Compound & Symmetry & System & Method & Remark & Result \\
\hline
H$_{2}$ adsorbed on α-quartz SiO$_{2}$(0001) with 9.7 × 10¹⁴ geminal silanols per cm² & - & intact molecule, surface coverage 0.70 nm^-2 & rev-vdW-DF2//r2SCAN+rVV10 & the same calculation in r2SCAN+rVV10 missed its lab check & E$_{ads}$ (negative for stable adsorption) -0.06 eV \\
am-HfO$_{2}$ with a surface OH concentration of 6.7 per nm² & - & Al atom (bonded to 3 C, and to O of the surface) of intact adsorbed AlEt3, adsorbed at an areal density of 0.84/nm² & PBEsol ΔSCF on r2SCAN+rVV10 geometries & its lab check passed, but had no case like this; one small patch, and a learned potential made the glass; its calibration, in a metal, may not carry over & binding energy E$_{b}$ of the aluminum 2p3/2 level with respect to the vacuum level of the surface without adsorbates (calibrated to one measured line) 76.16 eV \\
the gas-phase dissociation GaH2I⁺ → GaHI⁺ + H & - & - & ωB97M-V//ωB97X-D3(BJ) & not checked against measurements & 0 K dissociation energy 1.21 eV \\
SiMe3Cl adsorbed on hydroxylated rutile SnO2(110), with 4.7 terminal OH and 4.7 bridging OH per nm² & - & intact molecule, surface coverage 0.78 nm^-2 & r2SCAN+rVV10 & - & d$_{min}$(C_ads···H_surf), nonbonded 2.54 angstrom \\
dmap adsorbed on Al-terminated θ-CuAl2(001) precovered with 10.9 O per nm² & - & 1.46 nm² cell, dmap: 1-dimethylamino-2-propoxide & r2SCAN+rVV10//rev-vdW-DF2 & the same calculation in rev-vdW-DF2 missed its lab check on clean surfaces; the surface itself rearranges; the layer rearranges into a lower form than its reference; the layer has a lower arrangement that the search missed; may include a further rebuilding of the surface & formation energy relative to CH$_{4}$(g), H$_{2}$O(g), NH$_{3}$(g) and H$_{2}$(g) 1.74 eV; adsorption energy difference from the bare surface (positive if weaker) -0.59 eV \\
W vacancy in amorphous WN & - & mean across local environments, one per site & RPBE on r2SCAN geometries & not checked against measurements; a learned potential made the glass; sites were chosen for an easy hop of the host's atom & ΔE‡ for a neighboring W atom hopping into the vacancy 1.18 eV \\
hexagonal Ru & No. 194 & (10$\bar{1}$0)[$\bar{1}$2$\bar{1}$0] shear loading, all other σ$_{ij}$ = 0 & DFT (r2SCAN) & - & strain along the plane normal under 1.4% shear 0.0 %; strain along the plane normal under 3.5% shear 0.1 %; strain along the plane normal under 7% shear 0.6 %; strain along the plane normal under 10.5% shear 1.3 % \\
clean cobalt (0001) surface & - & ordered monolayer of the amine C8H19N (R-NH2 → RNH2*, R = octyl), 2-molecule cell, 5.44 molecules/nm² & optB88-vdW on rev-vdW-DF2 geometries & not checked against measurements; noisy by about 0.05 eV & substrate work function before coating 5.23 eV \\